Relaxed structures from a DFT study of the aqueous cleavage of the Si-N bond of Si(OSiH3)(NH2)2-NHSiH3 (a cluster model of silicon oxynitride) by HF with HCl; 3 further explicit waters, its parts already together

They can include metastable forms and fragments. Learned potentials proposed many of the starting structures.

The reactants' complex (1 Cl, 1 F, 19 H, 3 N, 4 O and 3 Si atoms, singlet), relaxed in B3LYP-D4 in a continuum of water:
31
pbc="F F F"
N 1.697 0.333 -0.23
Si 0.43 0.737 0.83
N -0.815 -0.546 0.47
O 0.664 0.59 2.422
Si 1.562 0.289 3.774
N -0.194 2.278 0.543
Si -0.673 3.478 1.714
F 0.651 -2.813 -0.129
Cl -2.416 0.297 -2.162
O 0.402 -2.692 -2.471
O 0.651 -0.058 -2.913
O -2.257 -2.763 -2.831
H 2.077 -0.615 -0.195
H 2.458 1.006 -0.332
H -0.37 -1.48 0.322
H -1.359 -0.323 -0.399
H 1.558 1.504 4.617
H 2.948 -0.054 3.379
H 0.946 -0.841 4.505
H -0.344 2.537 -0.434
H 0.475 3.899 2.554
H -1.73 2.96 2.618
H -1.19 4.641 0.958
H 0.547 -2.777 -1.225
H -1.501 -0.647 1.228
H 0.57 -1.732 -2.703
H -0.573 -2.814 -2.653
H -0.303 0.154 -2.794
H 1.05 0.178 -2.042
H -2.414 -1.799 -2.679
H -2.546 -2.925 -3.742

The products' complex (1 Cl, 1 F, 19 H, 3 N, 4 O and 3 Si atoms, singlet), relaxed in B3LYP-D4 in a continuum of water:
31
pbc="F F F"
N 1.685 0.225 1.826
Si 1.362 -0.127 -0.028
N 1.168 -0.617 -1.907
O 1.898 1.352 -0.45
Si 1.833 2.926 -0.902
N -2.071 -1.495 -1.334
Si -2.186 -3.212 -0.998
F 2.488 -1.311 0.059
Cl -0.215 2.451 3.321
O -1.521 -0.442 2.816
O -1.508 2.224 0.433
O -0.212 -0.44 0.298
H 1.107 0.999 2.211
H 2.663 0.481 1.996
H 2.05 -0.485 -2.413
H 0.468 -0.046 -2.394
H 0.81 3.109 -1.959
H 3.165 3.302 -1.431
H 1.506 3.777 0.265
H -1.856 -1.261 -2.308
H -3.257 -3.904 -1.759
H -2.451 -3.358 0.452
H -0.879 -3.814 -1.349
H -0.867 -0.825 -0.378
H 1.493 -0.591 2.417
H -2.894 -0.948 -1.067
H 0.898 -1.597 -2.048
H -1.111 -0.54 1.932
H -1.208 0.442 3.103
H -1.139 2.417 1.323
H -1.219 1.308 0.276

An intermediate (1 Cl, 1 F, 19 H, 3 N, 4 O and 3 Si atoms, singlet), relaxed in B3LYP-D4 in a continuum of water:
31
pbc="F F F"
N -0.854 -1.023 -1.691
Si 0.213 -0.943 -0.053
N 1.272 -0.859 1.576
O 1.588 -0.49 -0.987
Si 2.78 -1.233 -1.816
N -0.208 0.932 0.095
Si 0.86 2.098 -0.769
F 0.577 -2.6 -0.204
Cl 0.049 1.76 3.197
O -2.734 0.433 2.327
O -3.08 1.497 -0.206
O -1.206 -1.282 0.883
H -0.512 -0.416 -2.443
H -0.849 -1.976 -2.068
H 2.261 -0.661 1.401
H 1.235 -1.756 2.069
H 3.618 -0.183 -2.448
H 3.642 -2.052 -0.922
H 2.239 -2.115 -2.884
H -0.201 1.211 1.101
H 2.216 2.063 -0.195
H 0.814 1.846 -2.221
H 0.259 3.428 -0.498
H -3.087 1.228 0.745
H -1.837 -0.782 -1.532
H -2.012 0.953 2.74
H 0.94 -0.144 2.248
H -2.233 -0.273 1.846
H -3.225 2.455 -0.198
H -1.197 1.107 -0.171
H -1.325 -2.221 1.078

An intermediate (1 Cl, 1 F, 19 H, 3 N, 4 O and 3 Si atoms, singlet), relaxed in B3LYP-D4 in a continuum of water:
31
pbc="F F F"
N -0.779 -0.797 -1.15
Si 0.355 -0.982 0.422
N -0.267 0.665 0.989
O 1.651 -0.88 -0.597
Si 3.292 -0.811 -0.439
N -0.465 -2.404 0.908
Si -0.165 -3.342 2.339
F 1.345 -1.028 1.819
Cl 1.263 3.133 -0.364
O -2.877 1.518 0.23
O 0.069 1.472 -2.736
O -1.785 3.832 -0.761
H -1.781 -0.72 -0.947
H -0.513 0.027 -1.727
H -1.258 0.883 0.737
H 0.299 1.446 0.578
H 3.848 -0.64 -1.801
H 3.701 0.336 0.406
H 3.815 -2.068 0.149
H 0.782 1.172 -3.32
H -1.125 -4.476 2.306
H -0.395 -2.573 3.587
H 1.21 -3.897 2.387
H -1.205 -2.768 0.309
H -2.014 4.612 -0.233
H -0.183 0.764 2.006
H -2.553 2.367 -0.164
H 0.52 2.023 -2.053
H -3.3 1.045 -0.503
H -0.668 -1.613 -1.761
H -0.817 3.703 -0.616

An intermediate (1 Cl, 1 F, 19 H, 3 N, 4 O and 3 Si atoms, singlet), relaxed in B3LYP-D4 in a continuum of water:
31
pbc="F F F"
N 0.515 -0.022 -1.454
Si 0.314 0.088 0.487
N -0.107 0.351 2.377
O 1.932 0.594 0.706
Si 2.764 1.993 0.732
N 0.734 -1.614 0.724
Si 2.317 -2.208 1.001
F -0.249 1.689 0.252
Cl -1.84 -2.392 -1.98
O -3.239 1.345 -0.532
O -3.309 0.195 -2.994
O -1.498 -0.408 0.266
H 1.485 -0.241 -1.696
H 0.275 0.848 -1.938
H 0.678 0.046 2.96
H -0.301 1.327 2.62
H 2.278 2.904 1.804
H 4.191 1.679 0.996
H 2.674 2.714 -0.566
H 0.004 -2.32 0.671
H 2.945 -1.716 2.259
H 3.284 -1.922 -0.096
H 2.22 -3.691 1.117
H -4.192 -0.031 -3.324
H -0.92 -0.198 2.669
H -2.845 2.228 -0.607
H -3.332 1.019 -1.465
H -0.066 -0.77 -1.863
H -2.896 -0.67 -2.756
H -2.146 0.334 0.009
H -1.671 -1.153 -0.381

An intermediate (1 Cl, 1 F, 19 H, 3 N, 4 O and 3 Si atoms, singlet), relaxed in B3LYP-D4 in a continuum of water:
31
pbc="F F F"
N -2.817 -0.796 0.603
Si -1.22 -0.236 0.377
N -1.919 1.606 0.119
O -0.51 -0.141 -1.116
Si -0.603 -0.045 -2.738
N -0.159 0.354 1.666
Si 0.513 -0.715 2.884
F -0.591 -1.843 0.622
Cl 0.457 3.534 -1.177
O 3.009 -0.24 -1.125
O 1.611 -2.518 -0.833
O 1.911 1.482 0.358
H -3.647 -0.214 0.603
H -3.017 -1.766 0.827
H -2.341 2.016 0.959
H -2.646 1.632 -0.603
H -1.59 0.984 -3.154
H -1.022 -1.352 -3.309
H 0.731 0.306 -3.28
H -0.451 1.243 2.081
H 1.639 -1.501 2.331
H 1.035 0.161 3.964
H -0.485 -1.637 3.48
H 0.808 -2.303 -0.311
H -1.182 2.258 -0.204
H 2.357 0.781 -0.279
H 2.927 0.01 -2.059
H 2.505 -1.096 -1.033
H 2.088 -3.177 -0.306
H 1.148 1.009 0.864
H 1.463 2.204 -0.211
